Computed values

r2SCAN with semicore states predicts that an O atom (bonded to 1 In and 2 Ga at 1.82 to 2.30 Å) in amorphous In-Ga-Zn oxide (In:Ga:Zn = 3:1:1) (defect-free, quenched sample 6) (remark: such values missed their lab check; a learned potential made the glass) has a quadrupole coupling C_Q of ¹⁷O of 5.23 MHz.